Computed values

monoclinic Sc2O3, neutral vacancy on the Sc sublattice (site 3 of 3), 45-atom cell, Sc-rich growth conditions | DFT (PBEsol) (remark: doubtful: it includes the strain energy of another functional's geometry) | energy of formation: 12.81 eV
Ag3Cu3Sn2 [Pm], neutral Sn-on-Ag antisite (site 1 of 3), 32-atom cell, from the pure elements | DFT (PBE) (remark: doubtful: it includes the strain energy of another functional's geometry) | energy of formation: 1.24 eV
Hf4CN2 [I4/mmm], neutral Hf vacancy (5-fold site), 35-atom cell, from the pure elements | PET-MAD-S 1.6 (machine-learned potential) | energy of formation: 3.93 eV
Zr3CN [R3c], neutral vacancy on the N sublattice, 30-atom cell, chemical potentials of the pure elements | DFT (LDA) (remark: doubtful: it includes the strain energy of another functional's geometry) | energy of formation: 4.40 eV
WMoTe4 [P-6m2], neutral Te vacancy (next to 3 Mo), 24-atom cell, from the pure elements | rev-vdW-DF2 | energy of formation: 2.89 eV
ordered Mg0.25Cd0.5Zn0.25S [Pm], neutral antisite Cd on the Zn sublattice, 32-atom cell, chemical potentials of the pure elements | DFT (PBEsol) | energy of formation: 0.23 eV
ordered Ge0.5Si0.5C [P63mc], neutral vacancy on the C sublattice (next to 3 Ge and 1 Si), 32-atom cell, chemical potentials of the pure elements | DFT (PBEsol) | energy of formation: 2.33 eV
HfSnS3Se [P3m1], neutral native Se interstitial, 24-atom cell, chemical potentials of the pure elements | DFT (LDA) (remark: doubtful: it includes the strain energy of another functional's geometry) | energy of formation: 1.61 eV